Simulation summary

TiPdAu2 (Pmmn, #59) by rev-vdW-DF2 (remark: doubtful: it includes the strain energy of another functional's geometry) => formation energy from the elements -0.48 eV atom⁻¹
CaNi4O8 (R-3m, #166) by r2SCAN => DOS within ~0.4 eV of EF 0.292 states/eV per atom, DOS spin polarization near EF 13.07 %, largest local magnetic moment (spin contribution) 1.685 Bohr magnetons
CaV2O5 (Pmmn, #59), point defect N_O (next to 1 V), 1/20 substitution by vdW-DF-cx (remark: not the ground state; doubtful: it includes the strain energy of another functional's geometry) => substitutional energy 2.77 eV
B1 zinc oxide, neutral point defect V_Zn, zinc-rich, 32 atoms/cell by PBEsol => formation energy E_f 3.80 eV
Y3NiAl3Ge2 (P31m, #157) by HSE06 => DOS within ~0.4 eV of EF 0.379 states/eV per atom
W2Ag2CuAl3 (P4mm, #99), neutral point defect Cu_W (next to 4 Ag and 8 Al), 32-atom simulation cell by LDA => DOS within ~0.4 eV of EF 0.577 states/eV per atom
Ti2Ir2Co2GaAl (P-4m2, #115) by r2SCAN => a-axis lattice constant 4.239 Å, length of lattice vector c 5.999 Å
anatase TiO2 (I41/amd), Pd substituting for Ti, 25% Pd by GW (G₀W₀@r2SCAN) => computed largest gap near EF 2.518 eV, computed gap between the highest occupied and lowest unoccupied levels 2.518 eV; vs experiment: undoped TiO2 (anatase, I41/amd): band gap 3.2 eV (bulk)
IrPt (R-3m), (10-11) surface, 4.7 Å film by r2SCAN => mean NN distance 2.610 Å, height difference between the highest and lowest nuclei in the film 3.741 Å, shortest nearest-neighbor distance 2.576 Å
CsLaTe2 (R-3m) by SevenNet-0 (machine-learned potential) => second-order elastic constant C44 8.15 GPa, νH 0.309, polycrystalline longitudinal elastic wave velocity vl 2.522 km/s, polycrystalline transverse sound velocity 1.327 km/s, elastic-constant Debye temperature TD 125.0 K
SrRhGa (P4/nmm) by r2SCAN => DOS within ~0.2 eV of EF 0.241 states/eV per atom
ZrNi3Si2 (P6/mmm, #191), point defect Hf_Zr, 1/6 substitution by PBEsol+DMFT => highest long-lived on-site d-electron moment in the paramagnetic (PM) phase 0.125 Bohr magnetons, maximum instantaneous local moment of a d shell 1.000 Bohr magnetons
HfTa5C6 (C2/m, #12), point defect Mn_Ta (site 3 of 3), 1/15 substitution by HSE06 => substitutional energy 2.75 eV
Mg2SSe (100) (Pmmn, #59), film thickness 7.5 Å by PBEsol => E_vac − E_VBM 5.19 eV
Ag3TeSe3Br (R3m, #160) by HSE06 => a-axis lattice constant 8.236 Å, length of lattice vector c 11.96 Å
Hf2TaSi2, (100) film, about 14 Å thick (on the ordered crystal's own axes), with Ti for the outermost Hf by PBEsol => electron work function 4.19 eV